Computed values

Brittle cleavage along a (10-10) sheet of Mn solutes occupying Al lattice sites in aluminum nitride (AlN) in P63mc (wurtzite structure, 1.62 Mn per nm² or 1 per 4 primitive cells of the plane, neutral cell, cut between atomic planes 1.79 Å apart, with Al and N outermost on both sides) was studied in r²SCAN (remark: not checked against measurements), where its change in rigid work of separation per Mn atom relative to the pure crystal equals -1.58 eV, its ideal cleavage strength (rigid separation) equals 41.7 GPa and its relative change in maximum cleavage stress compared with the pristine crystal equals -6.4 %.